First-principles data

r2SCAN run on Cd₄ZnS₄Te in No. 119 finished: lowest optical phonon frequency at Γ (imaginary shown as negative) = 29.17 cm-1, average κL at 300 K = 3.766 W/(m K), κL perpendicular to c at 300 K = 4.557 W/(m K), average lattice thermal conductivity of the isotopically pure crystal at 300 K = 3.853 W/(m K)
r2SCAN run on CsNaCrCl6 in P312 finished: calculated density = 2.367 g/cc, avg. NN distance rNN = 2.487 Å, length of lattice vector a = 6.732 Å, unit-cell parameter c = 7.516 Å, ⟨d⟩ from the Cr site to its 6 NNs = 2.308 Å
PBEsol run on Sn₂PbGe₃Te₆ in No. 1 finished: formation energy = -0.19 eV per atom
r2SCAN+D3(BJ) run on W₄Se₅STe₂ in No. 1 finished: hole conductivity effective mass (directional harmonic mean) = 0.925 m₀, ω_max(Γ) of the simulation cell = 374.2 cm-1, energy of mixing ΔE_mix (reference states: W₂S₃Te and W₂Se₃Te, both in space group Cm) = 3.299 meV per atom
r2SCAN run on Mo₅NbRh₂ in No. 115, lattice fixed to that of Ta₅NbRh₂ finished: electronic density of states near the Fermi level (within about 0.2 eV) = 1.264 states/eV per atom
optB88-vdW run on Ti2Mo in I4/mmm (remark: doubtful: it includes the strain energy of another functional's geometry) finished: formation energy = -0.07 eV per atom
PET-OMAD-S (machine-learned potential) run on Mg₂YAg in No. 216 finished: formation energy = -0.20 eV per atom
GFN1-xTB (tight binding) run on MoSi5Ge6 in P3m1 finished: calculated band-gap energy = 0.00 eV